Calculated properties

Tc(CO)3(OH)·H2O [I-4] / r2SCAN+rVV10 / m$_{h}$* (ab plane): 38 m₀
Ag$_{2}$Cs$_{2}$Se$_{4}$U [C2/m] / r2SCAN+rVV10 / b-axis hole effective mass: 0.76 m₀ / effective mass of holes at an angle of 25° to [101]: 48 m₀